We ran HSE06 on the lithium–magnesium complex (Li_Ga–Mg_Ga) in wurtzite GaN (charge -1, spin 1, about Cs symmetry, nucleus: Ga with 4 N at 1.90 to 1.96 Å, 3.93 Å from the atom with the most spin, mean of 2 alike) (remark: the isotropic part lacks core polarization) and found that its isotropic hf interaction constant a of ⁶⁹Ga is -48.6 MHz and its axial hyperfine coupling constant b of ⁶⁹Ga (with A∥ = a + 2b) is 0.67 MHz.